With DFT-LDA, we obtain for a neutral F vacancy in CdPtF6 (space group R-3) (32-atom cell, from the pure elements) (remark: doubtful: it includes the strain energy of another functional's geometry) a formation energy of 4.0 eV. Calculations on neutral silicon on the carbon site (SiC) (site 2 of 2) in GeSiC₂ (space group R3m) (28-atom cell, from the pure elements) with DFT-LDA (remark: doubtful: it includes the strain energy of another functional's geometry) yield a formation energy of 0.4 eV. Calculations on neutral hafnium on the titanium site (HfTi) in TiHf₃C₄ (space group C2/m) (32-atom cell, from the pure elements) with r²SCAN (remark: doubtful: it includes the strain energy of another functional's geometry) yield a formation energy of -0.2 eV. Calculations on a neutral magnesium-site vacancy (VMg) in byströmite (magnesium antimonate) (36-atom cell, from the pure elements) with SevenNet-0 (machine-learned potential) yield a formation energy of 8.9 eV. Calculations on neutral calcium on the lithium site (CaLi) in CaLiN (space group Pnma) (24-atom cell, from the pure elements) with GGA-PBEsol yield a formation energy of 1.8 eV. Calculations on a neutral Mg vacancy in MgAg2SiS4 (space group I-4) (32-atom cell, from the pure elements) with PET-OMat-S (machine-learned potential) yield a formation energy of 4.2 eV. With PBE+D3(BJ), we obtain for a neutral tungsten-site vacancy (VW) (site 2 of 3) in MoW₃Se₈ (space group Pmm2) (24-atom cell, from the pure elements) a formation energy of 4.9 eV. With GGA-PBE, we obtain for a neutral Bi vacancy in CuBiOTe (space group P4/nmm) (32-atom cell, from the pure elements) a formation energy of 0.2 eV. Calculations on a neutral oxygen-site vacancy (VO) (next to 1 Cd and 3 Zn) in ZnCdO₂ (space group R3m) (28-atom cell, from the pure elements) with GGA-PBE (remark: doubtful: it includes the strain energy of another functional's geometry) yield a formation energy of 3.1 eV. With PBE+D4, we obtain for neutral antimony on the aluminum site (SbAl) (site 1 of 4) in Al₄GaAs₃Sb₂ (space group Cm) (30-atom cell, from the pure elements) (remark: doubtful: it includes the strain energy of another functional's geometry) a formation energy of 1.9 eV. With SCAN, we obtain for neutral germanium on the tellurium site (GeTe) in germanium monotelluride (space group Cm) (under -1.6% of biaxial strain in the (10-10) plane, 32-atom cell, Ge-rich) (remark: doubtful: it includes the strain energy of another functional's geometry) a formation energy of 1.2 eV. With GGA-PBEsol, we obtain for a neutral oxygen-site vacancy (VO) in cubic molybdenum(VI) oxide (32-atom cell, O-rich) a formation energy of 1.7 eV. Calculations on a neutral C interstitial in HfMo2 (space group Fd-3m) (24-atom cell, Hf-rich) with GGA-PBE (remark: doubtful: it includes the strain energy of another functional's geometry) yield a formation energy of 1.6 eV. Calculations on a neutral Co-on-Mn antisite in CaMnCoP2 (space group I-4m2) (25-atom cell, from the pure elements) with MS2 (remark: doubtful: it includes the strain energy of another functional's geometry) yield a formation energy of -0.3 eV. Calculations on a neutral Pd vacancy (next to 5 Al and 7 Pd) in Pd5Al3 (space group Pbam) (32-atom cell, Al-rich) with PET-OMat-S (machine-learned potential) yield a formation energy of 0.2 eV. Calculations on a neutral molybdenum-site vacancy (VMo) (next to 6 S) in MoSSe (space group P6̄m2) (24-atom cell, from the pure elements) with DFT-LDA (remark: doubtful: it includes the strain energy of another functional's geometry) yield a formation energy of 7.0 eV. With DFT-LDA, we obtain for a neutral oxygen interstitial (Oᵢ) in TiSiC₂ (space group P3m1) (36-atom cell, from the pure elements) (remark: doubtful: it includes the strain energy of another functional's geometry) a formation energy of -2.2 eV. Calculations on a neutral cobalt self-interstitial (Coᵢ) in NiCoSi₄ (space group R3̄m) (24-atom cell, from the pure elements) with GGA-PBE (remark: doubtful: it includes the strain energy of another functional's geometry) yield a formation energy of 0.4 eV. With r²SCAN, we obtain for a neutral Te vacancy (next to 3 Ag and 1 In) in AgInTe2 (space group R3m) (28-atom cell, from the pure elements) (remark: doubtful: it includes the strain energy of another functional's geometry) a formation energy of 1.2 eV. With GGA-PBEsol, we obtain for neutral selenium on the sulfur site (SeS) in Cd₂SSe (space group R3m) (28-atom cell, from the pure elements) a formation energy of 0.1 eV. Calculations on a neutral Na-on-Lu antisite in Na3CaLuSe4 (space group P-43m) (36-atom cell, from the pure elements) with GGA-PBEsol yield a formation energy of 4.2 eV. Calculations on a neutral barium-site vacancy (VBa) in HgBa (space group Pm3̄m) (32-atom cell, Hg-rich) with GGA-PBEsol (remark: doubtful: it includes the strain energy of another functional's geometry) yield a formation energy of 1.8 eV. Calculations on neutral tellurium on the selenium site (TeSe) in Cd₂SeTe (space group P4̄m2) (32-atom cell, from the pure elements) with DFT-LDA (remark: doubtful: it includes the strain energy of another functional's geometry) yield a formation energy of 0.1 eV. Calculations on neutral mercury on the sulfur site (HgS) in ZnHgSSe (space group R3m) (28-atom cell, from the pure elements) with GGA-PBEsol yield a formation energy of 2.1 eV.